Simulation summary

H2O2 adsorbed on amorphous SiO2 with 4.1 OH per nm², coverage 0.69 per nm², intact
functional: r²SCAN+rVV10
remark: one small patch, and a learned potential made the glass; the surface is metastable, as it has a lower form
shortest O-H···O hydrogen bond length, from surface H to acceptor O: 1.67 angstrom
largest Δr(O–H) upon adsorption: 0.012 angstrom
maximum change in O–O bond length upon adsorption: -0.001 angstrom